Simulation summary

[r2SCAN+rVV10] R-3c LaCuO3(01-12) on a R-3 CaSnO3(10-14) substrate: shortest distance across the interface = 2.10 Å, interface dipole Δ = -2.17 eV
[r2SCAN+rVV10] P-6m2 MoC(10-11) on R-3m RbNdSe2(0001): shortest distance across the interface = 3.52 Å, interface dipole Δ = 1.94 eV
[r2SCAN+rVV10] Pm-3m TmTl(100) on Cm AlGa3N4(010) [wurtzite (11-20)]: shortest distance across the interface = 2.11 Å, interface dipole Δ = -0.88 eV
[r2SCAN+rVV10] P-3m1 SrZn2P2(0001) on a Fd-3m C(110) substrate: shortest distance across the interface = 1.95 Å
[r2SCAN+rVV10] P4/mmm FePt(001) on a R-3m YOF(0001) substrate: shortest distance across the interface = 2.16 Å, interface dipole Δ = 1.17 eV
[r2SCAN+rVV10] P63/mmc Pr(0001) on a Fm-3m CeO2(111) substrate: shortest distance across the interface = 2.64 Å, interface dipole Δ = -1.11 eV
[r2SCAN+rVV10] I41md NbP(103) on a F-43m BeSe(110) substrate: shortest distance across the interface = 2.14 Å, interface dipole Δ = 0.26 eV
[r2SCAN+rVV10] Pnma NiGe(101) on a Pnnm InS(100) substrate: shortest distance across the interface = 2.16 Å, interface dipole Δ = -1.11 eV
[r2SCAN+rVV10] Fm-3m Co2MnSi(111) on Fddd RuAl2(001): shortest distance across the interface = 2.29 Å, interface dipole Δ = 0.92 eV
[r2SCAN+rVV10] Fm-3m Ir(100) on Fm-3m NiO(100): shortest distance across the interface = 2.13 Å, interface dipole Δ = 1.53 eV
[r2SCAN+rVV10] Pm-3m NdHg(110) on an I41/amd HfSiO4(101) substrate: shortest distance across the interface = 2.47 Å, interface dipole Δ = 1.07 eV
[r2SCAN+rVV10] R-3m Sb(0001) on P41212 TeO2(101): shortest distance across the interface = 3.28 Å, interface dipole Δ = -0.05 eV
[r2SCAN+rVV10] P42/mnm MoO2(101) on Pmc21 InGaN2(010) [wurtzite (10-10)]: shortest distance across the interface = 1.84 Å, interface dipole Δ = -0.58 eV
[r2SCAN+rVV10] Fm-3m Ca(110) on a Fd-3m MgSc2S4(110) substrate: shortest distance across the interface = 2.69 Å, interface dipole Δ = -1.28 eV
[r2SCAN+rVV10] Fm-3m NiSi2(110) on a Fm-3m MgS(100) substrate: shortest distance across the interface = 2.77 Å, interface dipole Δ = 0.60 eV
[r2SCAN+rVV10] Fm-3m YP(100) on an I-42d CuInTe2(001) substrate: shortest distance across the interface = 2.49 Å, interface dipole Δ = -1.53 eV
[r2SCAN+rVV10] C2/m Ni3Sn4(001) on a P-62m SrAs(10-10) substrate: shortest distance across the interface = 2.43 Å, interface dipole Δ = 1.71 eV
[r2SCAN+rVV10] Pnnm NiSb2(110) on a P212121 As2O5(101) substrate: shortest distance across the interface = 1.94 Å, interface dipole Δ = -1.33 eV
[r2SCAN+rVV10] P63/mmc Pt2B(0001) on a Cmcm SnSe(010) substrate: shortest distance across the interface = 2.65 Å, interface dipole Δ = 1.37 eV
[r2SCAN+rVV10] Fm-3m NiSi2(111) on a P63/mmc InGaO3(0001) substrate: shortest distance across the interface = 1.67 Å, interface dipole Δ = 0.31 eV
[r2SCAN+rVV10] P-6m2 ZrTe(10-10) on P-4m2 Si3Ge(110) [diamond structure (100)]: shortest distance across the interface = 2.68 Å, interface dipole Δ = -0.14 eV
[r2SCAN+rVV10] Pbam Ti9Se2(010) on a P213 RuGe(100) substrate: shortest distance across the interface = 2.37 Å, interface dipole Δ = -0.66 eV
[r2SCAN+rVV10] I-42d ZnGeAs2(100) on a F-43m GaP(100) substrate, coincidence cell 2: minimum film–substrate interatomic distance = 2.30 Å
[r2SCAN+rVV10] I4/mmm TiAl3(001) on an I41/amd Mg2NF(001) substrate: shortest distance across the interface = 2.08 Å, interface dipole Δ = 2.55 eV
[r2SCAN+rVV10] Fd-3m ZrW2(111) on a Fm-3m ZrO2(111) substrate: shortest distance across the interface = 2.06 Å, interface dipole Δ = 1.09 eV
[r2SCAN+rVV10] P4/mmm TaRu(111) on a Fdd2 Au2O3(110) substrate: shortest distance across the interface = 1.80 Å, interface dipole Δ = -2.40 eV
[r2SCAN+rVV10] Im-3m Ta(100) on a P43212 ZnP2(001) substrate: shortest distance across the interface = 2.40 Å, interface dipole Δ = 0.02 eV
[r2SCAN+rVV10] Fd-3m LuRh2(100) on a Pbcm TlF(100) substrate: shortest distance across the interface = 2.10 Å, interface dipole Δ = 0.59 eV
[r2SCAN+rVV10] Pna21 MgSiN2(010) on Fd-3m C(110): shortest distance across the interface = 1.44 Å
[r2SCAN+rVV10] P-31c Ti3O(0001) on a F-43m BN(111)B substrate: shortest distance across the interface = 2.05 Å, interface dipole Δ = -0.85 eV
[r2SCAN+rVV10] Fm-3m Pt(100) on an I-42d CdSiAs2(110) substrate: shortest distance across the interface = 2.30 Å, interface dipole Δ = 1.58 eV
[r2SCAN+rVV10] Pm-3n V3Sb(110) on a P-4m2 InGaAs2(100) [zincblende (110)] substrate: shortest distance across the interface = 2.39 Å, interface dipole Δ = -0.69 eV